DFT results

r²SCAN (on a learned potential's structures, which DFT didn't relax again where its forces were small, with any size correction from that potential's own relaxations) predicts that GaLa3O6 (Cmc21, #36) (ion: Cu, by: interstitial, directions: 3) has a migration barrier for interstitial Cu in all three directions of 0.62 eV.